LiPr₂S₂F₃ (space group Immm) by r²SCAN (remark: 4f moments left out) → magnetic moment 0.00 μ_B/atom
Ta₄SiO₁₂ (space group I-4) by r²SCAN → D_calc 7.24 g/cc, formation energy ΔE_cp relative to the most competing phases -1 meV atom⁻¹, cohesive energy of the solid 7.23 eV/atom
Cs₂PdAs₂ (space group Cmcm) by an optimally tuned hybrid (PBE-based) → tuned percentage of short-range HF exchange 20.2 %, spread Ω of the Wannier function used in the optimal tuning 4.00 Å²
Zr2SiO6 (space group C2/c) by GGA-PBE → D_calc 4.63 g/cc, formation energy ΔE_cp relative to the most competing phases 39 meV atom⁻¹, cohesive energy of the solid 7.14 eV/atom